Computed values

[PBE+D3] GaAs (P63/mmc): density of states within about 0.2 eV of the Fermi energy = 0.434 states/eV per atom, average vF = 8.200 10⁵ m/s, energy relative to zinc blende = 318.8 meV per atom
[DFT (r2SCAN)] PbAu2Na2Ge (Cm), +4.5% equibiaxial strain in (001): density of states within about 0.2 eV of the Fermi energy = 0.268 states/eV per atom
[DFT (PBEsol)] ZnCu7 (P2/m), uniaxial [100] strain of -3%, laterally clamped: density of states within about 0.2 eV of the Fermi energy = 0.318 states/eV per atom, σ_uniaxial (tensile > 0) = -8.536 GPa
[DFT (PBE)] MnFe2 (Cmmm), +1.5% biaxial strain in the (001) plane, other dimensions held: density of states within about 0.2 eV of the Fermi energy = 1.132 states/eV per atom, spin polarization P close to the Fermi level = 50.20 %, maximum atom-resolved spin moment = 2.324 Bohr magnetons, strain energy per atom = 7.470 meV per atom, average in-plane normal stress (+ tensile, − compressive) = 6.888 GPa
[DFT (r2SCAN)] AlB4As5 (Fmm2): density of states within about 0.2 eV of the Fermi energy = 0.222 states/eV per atom
[rev-vdW-DF2] In3NSb2 (Immm): density of states within about 0.2 eV of the Fermi energy = 0.347 states/eV per atom
[PBE+D3(BJ)] MoSnS2Se2 (R3m): density of states within about 0.2 eV of the Fermi energy = 0.264 states/eV per atom
[DFT (PBEsol)] Ir2Sr (Fd-3m), +2% equibiaxial strain in (001): density of states within about 0.2 eV of the Fermi energy = 1.071 states/eV per atom, strain energy per atom = 9.386 meV per atom, average in-plane normal stress (+ tensile, − compressive) = 4.110 GPa
[LAK] NbZrSr2O6 (P4/mmm), P = 8 GPa: density of states within about 0.2 eV of the Fermi energy = 0.226 states/eV per atom
[RPBE] Nb2Ru3Co3 (P-4m2), +1% uniaxial strain along [100], other dimensions held: density of states within about 0.2 eV of the Fermi energy = 1.088 states/eV per atom
[DFT (PBEsol)] HfNb3N4 (Pmm2), +1.5% biaxial strain in the (010) plane, other dimensions held: density of states within about 0.2 eV of the Fermi energy = 0.358 states/eV per atom, strain energy per atom = 11.07 meV per atom, average in-plane normal stress (+ tensile, − compressive) = 11.10 GPa
[DFT (PBE)] Pt6Ge2Si (P-6): density of states within about 0.2 eV of the Fermi energy = 0.200 states/eV per atom
[DFT-LDA] full-Heusler SnTiRu2: density of states within about 0.2 eV of the Fermi energy = 0.125 states/eV per atom
[LDA (VWN)] MoW4N5 (Cm), P = 8 GPa: density of states within about 0.2 eV of the Fermi energy = 0.517 states/eV per atom
[DFT-LDA] cubic antiperovskite ZnNi3N, at the lattice parameters of Ni3ZnC: density of states within about 0.2 eV of the Fermi energy = 0.618 states/eV per atom, maximum atom-resolved spin moment = 0.000 Bohr magnetons
[DFT (PBE)] Fe2LaSbO6 (R32) (remark: not the ground state; doubtful): density of states within about 0.2 eV of the Fermi energy = 0.588 states/eV per atom
[DFT (PBEsol)] PbGe (F-43m), uniaxial [111] strain of +1.6%, laterally clamped: density of states within about 0.2 eV of the Fermi energy = 0.170 states/eV per atom, average vF = 8.101 10⁵ m/s, strain energy per atom = 1.914 meV per atom, σ_uniaxial (tensile > 0) = 1.294 GPa
[DFT (PBE)] WTaN (P3m1): density of states within about 0.2 eV of the Fermi energy = 0.606 states/eV per atom, average vF = 6.007 10⁵ m/s, Drude plasma energy ħω_p averaged over directions = 7.019 eV, ωp (basal plane) = 6.625 eV, Drude plasma energy ħω_p along the c axis = 7.748 eV, orientation-averaged ρλ product = 6.581 10⁻¹⁶ Ω m²
[vdW-DF2] MoTiSi2 (Pmn21), +4.5% shear, axes [001] and [100]: density of states within about 0.2 eV of the Fermi energy = 0.515 states/eV per atom
[r²SCAN+rVV10] S (Pm-3m): density of states within about 0.2 eV of the Fermi energy = 0.429 states/eV per atom
[DFT-LDA] GeSiCSn (Cm): density of states within about 0.2 eV of the Fermi energy = 0.275 states/eV per atom
[r²SCAN+D3(BJ)] HgAlO2 (R-3m): density of states within about 0.2 eV of the Fermi energy = 0.348 states/eV per atom, average vF = 3.770 10⁵ m/s
[DFT (PBE)] Cd6Ca2SiGe (P4mm), uniaxial strain ∥ [001]: -1.6% (remark: doubtful): density of states within about 0.2 eV of the Fermi energy = 0.333 states/eV per atom
[rev-vdW-DF2] CdGeN2 (P-6m2): density of states within about 0.2 eV of the Fermi energy = 0.574 states/eV per atom
[r²SCAN+rVV10] TiSSe (P-3m1): density of states within about 0.2 eV of the Fermi energy = 0.223 states/eV per atom
[AM05] TiSi2 (Fm-3m): density of states within about 0.2 eV of the Fermi energy = 1.065 states/eV per atom, average vF = 3.498 10⁵ m/s
[rev-vdW-DF2] fluorite-type ScH2 (Fm-3m): density of states within about 0.2 eV of the Fermi energy = 0.243 states/eV per atom, average vF = 5.444 10⁵ m/s
[vdW-DF-cx] Co2Rh (P-3m1): density of states within about 0.2 eV of the Fermi energy = 1.357 states/eV per atom, average vF = 3.049 10⁵ m/s, spin polarization P close to the Fermi level = -23.20 %, maximum atom-resolved spin moment = 1.692 Bohr magnetons
[DFT (PBE)] Rh (Fm-3m): density of states within about 0.2 eV of the Fermi energy = 1.372 states/eV per atom, average vF = 5.849 10⁵ m/s
[DFT (r2SCAN)] Pt9Mo (P-6m2): density of states within about 0.2 eV of the Fermi energy = 1.315 states/eV per atom
[DFT-LDA] AlCu (P-6m2), -2% uniaxial strain along [1-100]: density of states within about 0.2 eV of the Fermi energy = 0.220 states/eV per atom, average vF = 8.151 10⁵ m/s, strain energy per atom = 2.509 meV per atom, σ_uniaxial (tensile > 0) = -3.303 GPa
[DFT (PBE)] CuPtTe2 (P4/mmm): density of states within about 0.2 eV of the Fermi energy = 0.569 states/eV per atom, average vF = 8.554 10⁵ m/s